Calculated properties

r2SCAN meta-GGA run on Mg6NiRh2 (P42/mnm) finished: states at the Fermi level per eV per atom of its element (Ni 3d) = 0.73, states at the Fermi level per eV per atom of its element (Rh 4d) = 0.53
r2SCAN meta-GGA run on LaIrSi2 (Cmcm) finished: states at the Fermi level per eV per atom of its element (La 5d) = 0.57, states at the Fermi level per eV per atom of its element (La 4f) = 0.079, states at the Fermi level per eV per atom of its element (Ir 5d) = 0.38, states at the Fermi level per eV per atom of its element (Si 3p) = 0.29